Compound & Case & Functional & Remark & Result \\
\hline
clean Ru(0001) single-crystal surface & ordered monolayer of the phosphonic acid C4H11O3P (R-PO(OH)2 → RPO3* + H2, R = butyl), Γ = 3.97 molecules nm⁻², 1/cell & BEEF-vdW on rev-vdW-DF2 geometries & this kind of calculation missed its lab check; such changes were mostly too negative & work function difference (coated minus uncoated) -0.94 eV \\
clean Cu(111) single-crystal surface & ordered monolayer of the alkyne C12H5F17 (R-C≡CH → RCC* + ½ H2, R = 1H,1H,2H,2H-perfluorodecyl), Γ = 3.64 molecules nm⁻², 2/cell & rev-vdW-DF2 & this kind of calculation missed its lab check; such changes were mostly too negative & work function difference (coated minus uncoated) -0.11 eV \\
pristine (0001) face of the α polymorph of Al₂O₃ & ordered monolayer of the amine C4H11N (R-NH2 → RNH2*, R = butyl), Γ = 2.56 molecules nm⁻², 1/cell & r2SCAN+rVV10 on rev-vdW-DF2 geometries & this kind of calculation missed its lab check; such changes were mostly too negative & work function change upon coating (vacuum level shift, no band bending) -1.47 eV \\
clean W(110) single-crystal surface & ordered monolayer of the carboxylic acid C19H38O2 (R-COOH → RCOO* + ½ H2, R = octadecyl), Γ = 4.72 molecules nm⁻², 1/cell & r2SCAN+rVV10 on rev-vdW-DF2 geometries & this kind of calculation missed its lab check; such changes were mostly too negative & work function difference (coated minus uncoated) -2.38 eV \\
bare TiN(100) & ordered monolayer of the phosphonic acid C10H6F17O3P (R-PO(OH)2 → RPO3* + H2, R = 1H,1H,2H,2H-perfluorodecyl), 3.74 molecules per nm², 2 per cell & rev-vdW-DF2 & this kind of calculation missed its lab check; such changes were mostly too negative & work function difference (coated minus uncoated) 2.72 eV \\
clean Mo(110) single-crystal surface & ordered monolayer of the phosphonic acid C8H19O3P (R-PO(OH)2 → RPO3* + H2, R = octyl), Γ = 4.09 molecules nm⁻², 2/cell & r2SCAN+rVV10 on rev-vdW-DF2 geometries & this kind of calculation missed its lab check; such changes were mostly too negative & work function difference (coated minus uncoated) -1.33 eV \\
clean Co(0001) single-crystal surface & ordered monolayer of the thiol C4H10S (R-SH → RS* + ½ H2, R = butyl), Γ = 4.76 molecules nm⁻², 1/cell & rev-vdW-DF2 & this kind of calculation missed its lab check; such changes were mostly too negative & work function difference (coated minus uncoated) -1.90 eV \\
HfO₂(001) (monoclinic, clean surface) & ordered monolayer of the thiol C10H5F17S (R-SH → RS* + H*, R = 1H,1H,2H,2H-perfluorodecyl, H* on a surface anion), Γ = 1.9 molecules nm⁻², 1/cell & rev-vdW-DF2 & this kind of calculation missed its lab check; such changes were mostly too negative & work function change upon coating (vacuum level shift, no band bending) -0.30 eV \\
adsorbate-free Cu₂O(111) & ordered monolayer of the thiol C12H23F3S (R-SH → RS* + H*, R = 12,12,12-trifluorododecyl, H* on a surface anion), Γ = 3.23 molecules nm⁻², 1/cell & optB88-vdW on rev-vdW-DF2 geometries & this kind of calculation missed its lab check; such changes were mostly too negative; a non-stoichiometric surface may be more stable; includes a rearrangement of the surface & work function change upon coating (vacuum level shift, no band bending) -0.53 eV \\
bare anatase TiO2(101) & ordered monolayer of the alcohol C8H18O (R-OH → RO* + H*, R = octyl, H* on a surface anion), 2.58 molecules per nm², 1 per cell & BEEF-vdW on rev-vdW-DF2 geometries & this kind of calculation missed its lab check; such changes were mostly too negative; protons moved, so the layer isn't quite the equation's product & work function change upon coating (vacuum level shift, no band bending) -1.33 eV \\